| compound | case | method | remark | result |
|---|---|---|---|---|
| amorphous In-Ga-Zn oxide (In:Ga:Zn = 1:2:1) | O atom (bonded to 2 Ga and 1 Zn; 3.24 Å from the defect) at interstitial H (charge -1; as H on metal; nearest metals Zn at 1.6 Å, Ga at 1.9 Å, Ga at 3.0 Å, Ga at 3.1 Å and Ga at 3.2 Å) | HSE06 on r2SCAN geometries | such values missed their lab check; a learned potential made the glass; usually not the lowest form at this charge | oxygen-17 quadrupolar coupling C_Q 5.32 MHz |
| amorphous multicomponent oxide with In, Ga and Zn cations in a mole ratio of 3:2:1 | O atom (bonded to 1 In, 1 Ga and 2 Zn; 3.30 Å from the defect) at an O vacancy holding one H (charge -1; as H on metal; the missing O was bonded to 2 In, 1 Ga and 1 Zn; nearest metals Zn at 1.8 Å, Ga at 2.0 Å, In at 2.2 Å, In at 2.6 Å and In at 3.3 Å) | HSE06 on r2SCAN geometries | such values missed their lab check; a learned potential made the glass; it may ionize in a larger cell; metals trap two of the electrons, and in HSE06 such forms are almost never as stable as charge +1; includes a lasting rearrangement of the glass | oxygen-17 quadrupolar coupling C_Q 2.27 MHz |
| amorphous In-Ga-O with In:Ga = 1:2 | O atom (bonded to 2 In and 1 Ga at 1.89 to 2.19 Å), sample 5, generated by quenching, no defect introduced | r2SCAN with semicore states | such values missed their lab check; a learned potential made the glass | oxygen-17 quadrupolar coupling C_Q 3.81 MHz |
| amorphous multicomponent oxide with In, Ga and Zn cations in a mole ratio of 1:4:1 | O atom (bonded to 2 In and 1 Ga; 3.24 Å from the defect) at interstitial H (charge -1; as H on metal; nearest metals Ga at 1.7 Å, Ga at 1.8 Å, Ga at 2.6 Å, Zn at 2.7 Å and In at 3.1 Å) | DFT-r2SCAN | such values missed their lab check; a learned potential made the glass; usually not the lowest form at this charge; the sign means little, as η is near 1 | oxygen-17 quadrupolar coupling C_Q 5.51 MHz; quadrupolar asymmetry parameter ηQ 1 |
| amorphous In-Ga-O with In:Ga = 1:5 | O atom (neighbours Ga at 1.84 Å (which has 4 O), Ga at 1.92 Å (5 O), Ga at 2.01 Å (6 O); 2.8 Å from the defect) at an O vacancy holding one H (charge -1; as H on metal; the missing O was bonded to 3 Ga; nearest metals Ga at 1.9 Å, Ga at 2.1 Å, Ga at 2.2 Å, Ga at 3.2 Å and Ga at 3.3 Å) | LAK on r2SCAN geometries | such values missed their lab check; a learned potential made the glass; metals trap two of the electrons, and in HSE06 such forms are almost never as stable as charge +1 | oxygen-17 quadrupolar coupling C_Q 4.34 MHz; quadrupolar asymmetry parameter ηQ 0.53 |
| amorphous multicomponent oxide with In, Ga and Zn cations in a mole ratio of 3:1:1 | O atom (bonded to 2 In and 1 Ga; 3.54 Å from the defect) at interstitial H (charge -1; as H on metal; nearest metals In at 1.9 Å, In at 1.9 Å, Ga at 3.2 Å, Ga at 3.3 Å and Ga at 3.3 Å) | HSE06 on r2SCAN geometries | such values missed their lab check; a learned potential made the glass; usually not the lowest form at this charge | oxygen-17 quadrupolar coupling C_Q 5.48 MHz |
| non-crystalline InGaZnO₄ formed by cooling at 3 kelvin per picosecond | O atom (bonded to 3 In and 1 Ga at 2.03 to 2.21 Å), sample 6, generated by quenching, no defect introduced | LAK on r2SCAN geometries | such values missed their lab check; a learned potential made the glass | oxygen-17 quadrupolar coupling C_Q 1.91 MHz |
| amorphous Ga-Zn-O with Ga:Zn = 1:1 | O atom (bonded to 1 Ga and 3 Zn at 1.88 to 2.22 Å), sample 5, generated by quenching, no defect introduced | LAK on r2SCAN geometries | such values missed their lab check; a learned potential made the glass; the sign means little, as η is near 1 | oxygen-17 quadrupolar coupling C_Q -3.38 MHz |
| amorphous multicomponent oxide with In, Ga and Zn cations in a mole ratio of 4:1:1 | O atom (bonded to 2 In and 1 Ga at 1.99 to 2.09 Å), sample 5, generated by quenching, no defect introduced | LAK on r2SCAN geometries | such values missed their lab check; a learned potential made the glass | oxygen-17 quadrupolar coupling C_Q 5.75 MHz |
| amorphous multicomponent oxide with In, Ga and Zn cations in a mole ratio of 1:1:4 | O atom (bonded to 1 In and 2 Zn; 3.25 Å from the defect) at an O vacancy holding one H (charge +1; as H on metal; the missing O was bonded to 1 In and 2 Zn; nearest metals Zn at 1.7 Å, Zn at 1.7 Å, Zn at 2.8 Å, In at 3.0 Å and In at 3.3 Å) | HSE06 on r2SCAN geometries | such values missed their lab check; a learned potential made the glass; includes a lasting rearrangement of the glass | oxygen-17 quadrupolar coupling C_Q 5.04 MHz |
| amorphous In-Ga-Zn oxide (In:Ga:Zn = 2:1:2) | O atom (bonded to 1 In, 1 Ga and 2 Zn; 2.72 Å from the defect) at an O vacancy holding one H (charge -1; as H on metal; the missing O was bonded to 2 In and 1 Ga; nearest metals Ga at 1.6 Å, In at 1.6 Å, In at 2.8 Å, Ga at 3.2 Å and Zn at 3.5 Å) | HSE06 on r2SCAN geometries | such values missed their lab check; a learned potential made the glass; it may ionize in a larger cell; metals trap two of the electrons, and in HSE06 such forms are almost never as stable as charge +1 | oxygen-17 quadrupolar coupling C_Q -1.90 MHz |
| amorphous Ga-Zn-O with Ga:Zn = 1:5 | O atom (bonded to 4 Zn; 2.94 Å from the defect) at an O vacancy holding one H (charge +1; as H on metal; the missing O was bonded to 5 Zn; nearest metals Zn at 1.9 Å, Zn at 2.3 Å, Zn at 2.3 Å, Zn at 2.4 Å and Zn at 2.7 Å) | DFT-r2SCAN | such values missed their lab check; a learned potential made the glass | oxygen-17 quadrupolar coupling C_Q -0.60 MHz; quadrupolar asymmetry parameter ηQ 0.17 |